Q: What does DFT (r2SCAN) give for hcp-Ru STGB (10-12)[1-210] with Mg solute (solute swapped for a Ru atom 1.3 Å from the plane of the boundary, one per 0.69 nm² of boundary area) (remark: this method missed its lab check)?
A: The segregation energy ΔE_seg from a bulk Ru substitutional site (negative if bound) is -0.37 eV.